Simulation summary

| formula | symmetry | system | theory | mean NN distance [Å] | slab thickness between the outermost nuclei [Å] | minimum atomic pair distance r_min [Å] |
|---|---|---|---|---|---|---|
| cubic LiZrPtGa (110) | F-43m | 4.4 Å thick film | DFT-r2SCAN | 2.593 | 4.749 | 2.514 |
| ε-Ti2N (101) | - | 5.1 Å thick film | DFT-r2SCAN | 2.011 | 3.402 | 1.989 |